Computed values

hydroxylated (0001) surface of α-Al₂O₃ with a bridging OH density of 15.3 nm⁻², Cl atom (bonded to W; accepting an H bond from O) of intact adsorbed WOCl4, coverage 0.73 per nm²
functional: r2SCAN ΔSCF on r2SCAN+rVV10 geometries
remark: its lab check passed, but had no case like this; a bond of the surface opens
Cl 2p3/2 binding energy (referenced to the vacuum level of the adsorbate-free surface, calibrated to one measured line): 202.48 eV

bare AlN(10-10), Cl atom (bonded to Ta) of intact adsorbed TaCl5, coverage 1.08 per nm²
functional: HSE06 ΔSCF on r2SCAN+rVV10 geometries
remark: its lab check passed, but had no case like this; partly dissociated, with a bond stretched by over 18%; at best metastable, as a reacted form is lower
Cl 2p3/2 binding energy (referenced to the vacuum level of the adsorbate-free surface, calibrated to one measured line): 203.23 eV

bare Mo(110), Cl atom (bonded to 3 Mo of the surface; one of 4 alike) of reacted GeCl4 (split into Ge (on Mo) and 4 × Cl (on Mo)), coverage 0.89 per nm²
functional: PBEsol ΔSCF on r2SCAN+rVV10 geometries
remark: its lab check passed, but had no case like this; other products may be lower
EB(Cl 2p3/2) (EF = 0, calibrated to one experimental line): 199.37 eV

uncovered (110) face of tungsten, Cl atom (in Cl3W; bonded to W, and to 2 W of the surface) of the adsorbed product of the step WCl4* → WCl3* + Cl* (earlier: WCl5 dissociates at its bond to Cl), coverage 0.88 per nm²
functional: PBEsol ΔSCF on r2SCAN+rVV10 geometries
remark: its lab check passed, but had no case like this; the product may have lower forms
EB(Cl 2p3/2) (EF = 0, calibrated to one experimental line): 199.56 eV

bare TiN (100) substrate, Cl atom (bonded to Ti of the surface; one of 2 alike) of intact adsorbed SOCl2, coverage 0.86 per nm²
functional: r2SCAN ΔSCF on r2SCAN+rVV10 geometries
remark: its lab check passed, but had no case like this; partly dissociated, with a bond stretched by over 18%; at best metastable, as a reacted form is lower
EB(Cl 2p3/2) (EF = 0, calibrated to one experimental line): 198.25 eV

Si₀.₅Ge₀.₅(100)-(2×1):Cl with one Cl per dimer atom, surface Cl atom (bonded to Si; 1.9 Å below the adsorbate-free surface's top heavy atom) beside intact adsorbed RuO4, coverage 0.82 per nm²
functional: PBEsol ΔSCF on r2SCAN+rVV10 geometries
remark: its lab check passed, but had no case like this; one random arrangement of the alloy; at best metastable, as a reacted form is lower; a bond of the surface opens
Cl 2p3/2 binding energy (referenced to the vacuum level of the adsorbate-free surface, calibrated to one measured line): 204.85 eV

bare CoSi2(111), ending in a Si-Co-Si trilayer, Cl atom (bonded to W, and to Co and Si of the surface) of intact adsorbed WOCl4, coverage 0.91 per nm²
functional: r2SCAN ΔSCF on r2SCAN+rVV10 geometries
remark: its lab check passed, but had no case like this; partly dissociated, with a bond stretched by over 18%; at best metastable, as a reacted form is lower
EB(Cl 2p3/2) (EF = 0, calibrated to one experimental line): 198.49 eV

uncovered (111) face of copper, Cl atom (bonded to C, and to Cu of the surface; one of 2 alike) of intact adsorbed CCl4, coverage 1.14 per nm²
functional: PBEsol ΔSCF on r2SCAN+rVV10 geometries
remark: its lab check passed, but had no case like this; at best metastable, as a reacted form is lower
EB(Cl 2p3/2) (EF = 0, calibrated to one experimental line): 199.91 eV

bare MgO (100) substrate, Cl atom (bonded to Si, and to Mg of the surface; Cl-Si 2.29 Å, Cl-surface Mg 2.49 Å; one of 2 alike) of intact adsorbed SiHCl3, coverage 0.71 per nm²
functional: HSE06 ΔSCF on r2SCAN+rVV10 geometries
remark: its lab check passed, but had no case like this; a bond of the surface opens
Cl 2p3/2 binding energy (referenced to the vacuum level of the adsorbate-free surface, calibrated to one measured line): 203.11 eV

low-cristobalite SiO₂ (101) facet terminated by single silanols at 4.9/nm², Cl atom (in Cl2HOV; bonded to V; one of 2 alike) of the adsorbed product of the step O-VCl3* + H2O → O-VCl2(OH)* + HCl (earlier: VCl4 binds at O-H and loses Cl as HCl), coverage 0.61 per nm²
functional: PBEsol ΔSCF on r2SCAN+rVV10 geometries
remark: its lab check passed, but had no case like this; the product may have lower forms
Cl 2p3/2 binding energy (referenced to the vacuum level of the adsorbate-free surface, calibrated to one measured line): 204.63 eV

HfO₂(1̄11) (monoclinic, clean surface), Cl atom (in Cl3Ge; bonded to Ge) of reacted GeCl4 (split into Cl3Ge (on Hf and O) and Cl (on Hf)), coverage 0.76 per nm²
functional: PBEsol ΔSCF on r2SCAN+rVV10 geometries
remark: its lab check passed, but had no case like this; other products may be lower
Cl 2p3/2 binding energy (referenced to the vacuum level of the adsorbate-free surface, calibrated to one measured line): 205.59 eV

amorphous Si₂N₂O slab with 1.7 NH₂/nm², 3.4 OH/nm² and 3.4 NH/nm² on its surface, Cl atom (bonded to Al; accepting an H bond from N; one of 3 alike) of intact adsorbed AlCl3, coverage 0.85 per nm²
functional: PBEsol ΔSCF on r2SCAN+rVV10 geometries
remark: its lab check passed, but had no case like this; one small patch, and a learned potential made the glass; the surface is metastable, as it has a lower form; a bond of the surface opens
Cl 2p3/2 binding energy (referenced to the vacuum level of the adsorbate-free surface, calibrated to one measured line): 203.29 eV

uncovered (0001) face of cobalt, Cl atom (bonded to Ti, and to 2 Co of the surface; one of 2 alike) of intact adsorbed TiCl4, coverage 1.19 per nm²
functional: RPBE ΔSCF on r2SCAN+rVV10 geometries
remark: its lab check passed, but had no case like this
EB(Cl 2p3/2) (EF = 0, calibrated to one experimental line): 198.94 eV

HfO₂/SiO₂ gate stack on Si₀.₅Ge₀.₅(001) biaxially strained to Si, added Cl atom (bonded to 1 Si at 2.07 Å; 0.4 Å into the amorphous SiO2 from the Si0.5Ge0.5/SiO2 interface at the channel's upper face) at a Si dangling bond (backed by one Ge, one O and one Si) with added Cl (charge 0; 0.2 Å into the Si0.5Ge0.5 from the Si0.5Ge0.5/SiO2 interface at the channel's upper face) in a stack
functional: HSE06 ΔSCF
remark: atoms' shifts narrowly missed their lab check; one small model of the interface; the alloy is an ordered stand-in
Cl 2p3/2 BE referenced to the Si₀.₅Ge₀.₅ VBM (calibrated to a single experimental peak): 198.96 eV

structurally distorted (100)-oriented cubic TaN with a bare surface, Cl atom (bonded to B) of intact adsorbed BCl3, coverage 0.65 per nm²
functional: RPBE ΔSCF on r2SCAN+rVV10 geometries
remark: its lab check passed, but had no case like this; the thin slab distorts; the surface is metastable, as it has a lower form; the slab is probably too thin, so it may be 0.4 eV off; a bond of the surface opens
EB(Cl 2p3/2) (EF = 0, calibrated to one experimental line): 200.33 eV

clean β-Ga₂O₃(010) surface, Cl atom (in Cl3Hf; bonded to Hf, and to Ga of the surface; one of 2 alike) of reacted HfCl4 (split into Cl3Hf (on Ga and O) and Cl (on Ga)), coverage 0.73 per nm²
functional: HSE06 ΔSCF on r2SCAN+rVV10 geometries
remark: its lab check passed, but had no case like this; the surface is metastable, as it has a lower form; other products may be lower
Cl 2p3/2 binding energy (referenced to the vacuum level of the adsorbate-free surface, calibrated to one measured line): 204.71 eV